DFT results

r2SCAN predicts that zirconium digermanide (ZrGe2) (space group P21/m) has an elastic Debye temperature of 412.7 K.
MACE-MPA-0 (machine-learned potential) gives La3Pt3InGa2 (space group Amm2) an elastic Debye temperature of 219.8 K.
PBEsol gives Mg3Hf2ZrN6 (space group C2/m) an elastic Debye temperature of 632.2 K.
PBEsol predicts that Ga2V2O7 (space group C2/m) has an elastic Debye temperature of 514.9 K.
r2SCAN gives La4CoBi2 (space group Cmmm) an elastic Debye temperature of 154.9 K.
PBEsol predicts that Hf4Zr3Ti (space group Pmn21) has an elastic Debye temperature of 250.6 K.
MACE-MPA-0 (machine-learned potential) predicts that FeCd6 (space group Cmcm) has an elastic Debye temperature of 160.4 K.
SevenNet-l3i5 (machine-learned potential) gives ordered PtSe0.75S0.25 (space group Pm-3m) an elastic Debye temperature of 212.6 K.
PBEsol gives BaSr2Pd (space group Cmcm) an elastic Debye temperature of 146.0 K.
PET-MAD-S 1.6 (machine-learned potential) predicts that ScSn2Ge (space group Cmcm) has an elastic Debye temperature of 260.3 K.
SevenNet-0 (machine-learned potential) predicts that La3AlTl3Sn2 (space group Cm) has an elastic Debye temperature of 122.7 K.
PBEsol predicts that Sc4Y4As4Bi3Sb (space group R3m) has an elastic Debye temperature of 280.4 K.
PET-OMat-S (machine-learned potential) gives RuPtRh4Co2Al8 (space group P2/m) an elastic Debye temperature of 453.4 K.
EAM (force field) predicts that W5Al (space group C2/m) has an elastic Debye temperature of 351.7 K.
PBEsol gives ScMo5 (space group Cmmm) an elastic Debye temperature of 434.8 K.
r2SCAN predicts that TaRhZn2 (space group Cmm2) has an elastic Debye temperature of 329.5 K.